First-principles data

## Zn2Si2PAs3 (C2)
DFT-PBEsol results
bulk modulus B$_0$: 80 GPa

## RbK4CuSb2 (R-3m)
DFT-PBEsol results
bulk modulus B$_0$: 17 GPa

## Au$_2$AsPO$_8$ (No. 81)
MACE-MPA-0 (machine-learned potential) results
bulk modulus B$_0$: 42 GPa

## Na$_2$BaSrB$_2$O$_6$ (No. 8)
DFT-PBEsol results
bulk modulus B$_0$: 73 GPa

## Fe$_5$WSi$_4$ (No. 123)
DFT-PBEsol results
bulk modulus B$_0$: 275 GPa

## KPtO6I (P312)
DFT-PBEsol results
bulk modulus B$_0$: 57 GPa

## PtPdTe$_4$ (No. 12)
MACE-MPA-0 (machine-learned potential) results
bulk modulus B$_0$: 51 GPa

## BeCd$_3$Te$_4$ (No. 215)
DFT-PBEsol results
bulk modulus B$_0$: 45 GPa

## V$_4$Fe$_5$Al (No. 123)
DFT-PBEsol results
bulk modulus B$_0$: 233 GPa

## Pd$_4$In$_3$Al (No. 123)
SevenNet-0 (machine-learned potential) results
bulk modulus B$_0$: 132 GPa

## La$_6$RhCo (No. 148)
DFT-PBEsol results
bulk modulus B$_0$: 36 GPa

## VFe$_2$C (No. 33)
SevenNet-0 (machine-learned potential) results
bulk modulus B$_0$: 191 GPa

## As$_2$SSe$_2$ (No. 166)
PBEsol+D3(BJ) results
bulk modulus B$_0$: 60 GPa

## BaCuCrS$_3$ (No. 11)
SevenNet-0 (machine-learned potential) results
bulk modulus B$_0$: 49 GPa

## Ga$_3$Al$_4$N$_3$As$_4$ (No. 44)
PET-MAD-S 1.6 (machine-learned potential) results
bulk modulus B$_0$: 102 GPa

## V5MnFe4 (P4/mmm)
SevenNet-0 (machine-learned potential) results
bulk modulus B$_0$: 201 GPa

## Mg$_2$IrAl$_3$ (No. 194)
MACE-MPA-0 (machine-learned potential) results
bulk modulus B$_0$: 95 GPa

## MgNi$_2$Te$_3$ (No. 182)
WC results
bulk modulus B$_0$: 83 GPa

## U$_2$SbN$_2$ (No. 139)
DFT-PBEsol results
bulk modulus B$_0$: 116 GPa

## MgAuZn$_2$ (No. 139)
DFT-PBEsol results
bulk modulus B$_0$: 96 GPa

## La$_2$Ni$_2$O$_5$ (No. 84)
DFT-r2SCAN results
bulk modulus B$_0$: 146 GPa

## Ti$_4$NbMoSi$_2$ (No. 6)
PET-MAD-S 1.6 (machine-learned potential) results
bulk modulus B$_0$: 143 GPa

## Sc6MnAs2 (P-62m)
PET-OMat-S (machine-learned potential) results
bulk modulus B$_0$: 71 GPa

## lithium hexafluoroplumbate (No. 162)
DFT-PBEsol results
bulk modulus B$_0$: 56 GPa

## Ga$_3$AlP$_2$As$_2$ (No. 42)
DFT-r2SCAN results
bulk modulus B$_0$: 81 GPa

## Ga$_2$In$_2$P$_3$As (No. 35)
PET-OMat-S+D3(BJ) (machine-learned potential) results
bulk modulus B$_0$: 69 GPa

## BaTiS$_4$ (No. 15)
DFT-PBEsol results
bulk modulus B$_0$: 35 GPa

## Hg8Se3STe4 (C2)
MACE-MPA-0 (machine-learned potential) results
bulk modulus B$_0$: 37 GPa

## La$_2$Sc$_3$ (No. 166)
DFT-PBEsol results
bulk modulus B$_0$: 42 GPa

## Sc8TaSbS4 (Amm2)
DFT-r2SCAN results
bulk modulus B$_0$: 82 GPa

## PbCd$_3$S$_4$ (No. 8)
N12 results
bulk modulus B$_0$: 34 GPa

## Ta2RhCo (Pmmm)
DFT-r2SCAN results
bulk modulus B$_0$: 247 GPa